| formula | space group | theory | reflectance (450 nm) [%] | reflectance (550 nm) [%] | reflectance (633 nm) [%] | reflectance (650 nm) [%] |
|---|---|---|---|---|---|---|
| 6H-AlCaSi | - | r²SCAN | 41 | 42 | 38 | 37 |
| Ca5Pd6Si6 | Im-3m | r²SCAN | 46 | 43 | 34 | 33 |
| Rh3PdZn4 intermetallic | I4/mmm | r²SCAN | 51 | 54 | 53 | 53 |
| Y2RhPt3Al4 | P-4m2 | r²SCAN | 50 | 53 | 60 | 60 |
| HfNbMo intermetallic | Amm2 | r²SCAN | 59 | 62 | 64 | 64 |
| Ru2IrGa3 intermetallic | P4/mmm | r²SCAN | 42 | 38 | 35 | 35 |
| cubic Laves phase Pt2Sr | - | r²SCAN | 47 | 61 | 64 | 66 |
| Sc2Zn2Sn | P4/mbm | r²SCAN | 49 | 50 | 53 | 54 |